Simulation summary

At the HSE06 level, AgSnY2 [Fm-3m] shows a calculated bandgap energy of 0.00 eV.

According to HSE06, BaSr3O4 [Pm-3m] (+2% biaxial strain in the (001) plane) has a calculated direct band gap of 3.758 eV, an elastic strain energy of 7.358 meV/atom and an average in-plane stress (tensile positive) of 3.074 GPa.